HSE06 hybrid DFT gives PbSi2CGe2 [Cm, No. 8] a DOS within ~0.4 eV of E_F of 0.036 states/eV per atom.
DFT (PBEsol) gives LaSi3Ge2 [Imm2] a DOS within ~0.4 eV of E_F of 0.452 states/eV per atom, an arithmetic mean of the Voigt and Reuss shear moduli of 44.56 GPa, a Young's modulus (Voigt–Reuss–Hill average) of 113.7 GPa, a Γ-point frequency of the computational cell's topmost phonon branch of 319.1 1/cm, a mixing energy relative to LaGe5 and LaSi5 in the Immm structure of 30.95 meV per atom and a Poisson's ratio (Voigt–Reuss–Hill average) of 0.276.
r2SCAN meta-GGA predicts that Sn2Pd2Ba [P-1, No. 2] (remark: doubtful) has a DOS within ~0.4 eV of E_F of 0.455 states/eV per atom.
DFT-LDA gives SnPd [Pnma, No. 62] a DOS within ~0.4 eV of E_F of 0.276 states/eV per atom.